First-principles data

With LDA + Landauer transport, we obtain for the Σ41 (540)[001] symmetric tilt grain boundary in CsCl-type RuAl (remark: the same calculation in r2SCAN missed its lab check on pure metals' clean boundaries; a lower structure may exist; may depend on the cell's size; its magnetic state is unsure) a spin-up areal resistance of 1.08 fΩ m² and an AR_↓ of 1.08 fΩ m².